Calculated properties

[PET-MAD-S 1.6 (machine-learned potential)] Cu₅RuTi₆ (Cmm2, No. 35): K_0 = 128 GPa
[PET-OMat-S (machine-learned potential)] Cu₂Pt₃Co (Pmm2, No. 25): K_0 = 190 GPa
[DFT (r2SCAN)] WRu2Pt (Cmcm): K_0 = 329 GPa
[PET-OMat-S (machine-learned potential)] Al₅GaP₄As₂ (P3m1, No. 156): K_0 = 76 GPa
[DFT (LDA)] MoTiSe₄ (Cm, No. 8): K_0 = 55 GPa
[SevenNet-0 (machine-learned potential)] Pd₄HfSc₃ (R3̄m, No. 166): K_0 = 117 GPa
[MACE-MPA-0 (machine-learned potential)] TiHfC₂ (R3m, No. 160): K_0 = 250 GPa
[PET-OMAD-S (machine-learned potential)] Cd₂NaKSb₂ (P3̄m1, No. 164): K_0 = 23 GPa
[PET-OMat-S (machine-learned potential)] MnTi₂F₉ (P3̄m1, No. 164): K_0 = 81 GPa
[DFT (PBEsol)] Ti5TaN6 (C2/m): K_0 = 308 GPa
[PET-OMat-S (machine-learned potential)] TiZrAg₂Y₂S₈ (C2/m, No. 12): K_0 = 62 GPa
[PET-MAD-S 1.6 (machine-learned potential)] Ga₂PdHf (Pnma, No. 62): K_0 = 133 GPa
[DFT (PBEsol)] Cu₄AgLi₃Ba₄As₈ (I4̄2m, No. 121): K_0 = 63 GPa
[MACE-MPA-0 (machine-learned potential)] Co3Zn (P-6m2): K_0 = 165 GPa
[Stillinger-Weber (force field)] ZnCd₃S₃Se (Cm, No. 8): K_0 = 65 GPa
[PET-OMat-S (machine-learned potential)] Hf8TeSeS2 (Imm2): K_0 = 119 GPa
[PET-OMat-S (machine-learned potential)] TaNiGa (I4mm): K_0 = 177 GPa
[PET-MAD-S 1.6 (machine-learned potential)] Ge₂SnSi₂C₃ (P1, No. 1): K_0 = 137 GPa
[SOGGA] Ag₂Pt₄Se₃S₃ (P3m1, No. 156): K_0 = 74 GPa
[PET-OMAD-S (machine-learned potential)] YLiS₂ (I4₁/amd, No. 141): K_0 = 58 GPa
[PET-MAD-S 1.6 (machine-learned potential)] Sr₂PoS (P4/mmm, No. 123): K_0 = 40 GPa
[DFT (PBEsol)] AlZn₂CaSi (I4̄m2, No. 119): K_0 = 72 GPa
[PET-MAD-S 1.6+D3(BJ) (machine-learned potential)] LaCuSTe (P21/c): K_0 = 67 GPa
[r²SCAN+D3(BJ)] SnZrHfS₂Te₃Se (Cm, No. 8): K_0 = 25 GPa
[DFT (PBEsol)] chalcopyrite GaLiSe₂: K_0 = 39 GPa
[MACE-MPA-0 (machine-learned potential)] LiSr4Ta3O12 (Im-3m): K_0 = 127 GPa
[PET-OMAD-S (machine-learned potential)] In₂CuAgSe₄ (I4̄2m, No. 121): K_0 = 57 GPa
[PET-OMAD-S (machine-learned potential)] HgZn3Se4 (P3m1): K_0 = 57 GPa
[DFT (r2SCAN)] Au₃PtZr₂Hf₂ (I4mm, No. 107): K_0 = 148 GPa
[PET-MAD-S 1.6 (machine-learned potential)] Zn₄CdSe₄Te (R3m, No. 160): K_0 = 54 GPa
[hybrid DFT (HSE06)] Sc₃AsSe₂ (C2/m, No. 12): K_0 = 88 GPa
[hybrid DFT (HSE06)] RhLiS₂ (P3̄m1, No. 164): K_0 = 78 GPa